Calculated properties

## Cd1 K2 O2 (Pbcn)
DFT (r2SCAN) results
distance to the next valence band: 0.00 eV

## Cs1 Ga1 Te2 (C2/c)
r2SCAN+rVV10 results
distance to the next valence band: 0.00 eV

## C15H9Br2NO3 (P-1)
r2SCAN+rVV10 results
distance to the next valence band: 0.00 eV

## Ag3 F7 Pt1 (Cm)
DFT (r2SCAN) results
distance to the next valence band: 0.05 eV

## cubic Sr$_2$CaWO$_6$
DFT (r2SCAN) results
distance to the next valence band: 0.00 eV

## C$_2$H$_9$N$_4$O$_4$P (Cc)
r2SCAN+rVV10 results
distance to the next valence band: 0.00 eV

## CsRb3Zn2Pb2 (Pm)
DFT (r2SCAN) results
distance to the next valence band: 0.34 eV

## As2 O8 Tl1 Y1 (I-4m2)
DFT (r2SCAN) results
distance to the next valence band: 0.05 eV

## H6 Os1 Sr2 (Fm-3m)
DFT (r2SCAN) results
distance to the next valence band: 0.00 eV

## CsPrHgSe3 (Cmcm)
r2SCAN+rVV10 results
distance to the next valence band: 0.02 eV

## F6 Ga1 In1 K2 (R-3)
DFT (r2SCAN) results
distance to the next valence band: 2.89 eV

## B1 Ga1 H1 O9 P2 Rb1 (P2$_1$/c)
DFT (r2SCAN) results
distance to the next valence band: 0.00 eV

## Cd2 Cs1 H8 K3 (P-3m1)
DFT (r2SCAN) results
distance to the next valence band: 0.13 eV

## Ba2 H1 O3 Sc1 (P4/nmm)
DFT (r2SCAN) results
distance to the next valence band: 0.00 eV

## Ba1 Na3 Sb3 Sr2 (Amm2)
r2SCAN+rVV10 results
distance to the next valence band: 0.05 eV

## C$_3$H$_9$N$_3$O$_2$ (P2$_1$2$_1$2$_1$)
r2SCAN+rVV10 results
distance to the next valence band: 0.00 eV